DFT results

Task: estimate the r2SCAN meta-GGA result for the (010) surface of Li5TaO5 (space group C2/m) (ending in Li5TaO5 over Li5TaO5, from the bulk band edges).
Answer: electron affinity 1.47 eV